Calculated properties

AlSc$_2$YN$_4$ (space group #139), +3% axial strain along [100] at fixed cross-section | PET-OMat-S (machine-learned potential) | energy relative to the unstrained structure 9.381 meV atom⁻¹ | uniaxial normal stress (compression negative) 7.997 GPa
Ga$_4$PtRhLi$_2$ (space group #166), under biaxial strain of +2% in the (0001) plane, other dimensions fixed | CHGNet 0.3.0 (machine-learned potential) | energy relative to the unstrained structure 7.000 meV atom⁻¹ | mean in-plane stress σ$_∥$ (positive = tensile) 3.453 GPa
SnGeSe2 (space group R-3m), +1.5% biaxial strain in the (11-20) plane | PET-OMat-S (machine-learned potential) | energy relative to the unstrained structure 3.250 meV atom⁻¹ | mean in-plane stress σ$_∥$ (positive = tensile) 1.372 GPa
ordered Zn$_2$Sn$_{0.5}$Si$_{0.5}$O$_4$ (space group #82), -0.5% (110) biaxial strain | rigid-ion Morse (force field) | energy relative to the unstrained structure 0.345 meV atom⁻¹ | mean in-plane stress σ$_∥$ (positive = tensile) -0.896 GPa